First-principles data

Within r²SCAN, the (10-10) surface of HfNbMn3Ge [P63mc] is found to have a surface energy γ of 2.0 J m⁻².

Within r²SCANh, orthorhombic perovskite CaHfS3 is found to have a heat of formation of -2.1 eV per atom.

Within r²SCAN, MnC4N6 [Pnnm] is found to have a ρ of 1.82 g/cm^3, an energy above the convex hull of competing phases of 301 meV atom⁻¹ and a cohesion energy of 5.49 eV per atom.

Mn3BSb [Pm-3m, cubic] was studied in r²SCAN, where its magnetic moment equals 2.1 Bohr magnetons per atom.

α-MgH2 [P42/mnm, tetragonal] was studied in r²SCAN, where its heat of formation equals -0.3 eV per atom. In experiments on MgH2 (P42/mnm), the formation enthalpy is -75.3 kJ/mol (298.15 K).

Sc4MgMn [F-43m, cubic] was studied in r²SCAN, where its maximum atomic magnetic moment μ_max equals 3.42 μ_B, its Js equals 0.05 T, its magnitude of the spin polarisation P at the Fermi energy equals 20 % and its energetic preference for ferromagnetism over the lowest-lying alternative ordering equals 62 meV per magnetic atom.

K2LiAlH6 [Fm-3m, cubic] was studied in r²SCAN, where its shear modulus equals 27 GPa and its E equals 63 GPa.

MoAl12 [Im-3] was studied in r²SCAN, where its magnetic moment equals 0.0 Bohr magnetons per atom.